| formula | symmetry | system | functional | result |
|---|---|---|---|---|
| EuScCu12As7 | P-6 | - | PBE+U | lattice constant a 9.868 Å; lattice constant c 3.962 Å |
| CdZnCl2Br2 | Cm | +2% biaxial strain in the (100) plane | r2SCAN+D3(BJ) | lattice constant a 12.21 Å; lattice constant b 3.849 Å; lattice constant c 6.691 Å; density 4.420 g/cm³; mean distance to the nearest neighbour 2.566 Å; shortest distance from Zn to its first shell of neighbours 2.465 Å |
| Hg₅Se₄Te | #119 | +1% [001] uniaxial strain | PBEsol | lattice constant a 4.395 Å; lattice constant c 31.05 Å; density 8.009 g/cm³; mean distance to the nearest neighbour 2.679 Å; shortest distance from Te to its first shell of neighbours 2.791 Å; longest distance from Te to its first shell of neighbours 2.791 Å |
| CuAu-I ordered InGaAs2 | P-4m2 | - | PBE | lattice constant a 4.212 Å; lattice constant c 6.000 Å; density 5.217 g/cm³; mean distance to the nearest neighbour 2.554 Å |
| W₂Mo₂Se₅Te₃ | #156 | - | PBE+D3(BJ) | lattice constant a 3.360 Å; lattice constant c 26.23 Å; density 8.658 g/cm³; mean distance to the nearest neighbour 2.584 Å |
| Sn2GeSi | R3m | - | LDA | lattice constant a 4.211 Å; lattice constant c 21.14 Å; density 5.189 g/cm³; mean distance to the nearest neighbour 2.556 Å |
| Co₃Ge₂S₂ | #166 | -1.2% [0001] uniaxial strain | PBEsol | lattice constant a 5.117 Å; lattice constant c 12.15 Å; density 6.982 g/cm³; mean distance to the nearest neighbour 2.230 Å; shortest distance from Co to its first shell of neighbours 2.113 Å; longest distance from Co to its first shell of neighbours 2.113 Å |
| Mg₅ZnO₆ | #12 | -1% isotropic strain within the (001) plane | PBE | lattice constant a 13.00 Å; lattice constant b 2.987 Å; lattice constant c 6.054 Å; density 4.105 g/cm³; mean distance to the nearest neighbour 2.104 Å; shortest distance from Zn to its first shell of neighbours 2.134 Å |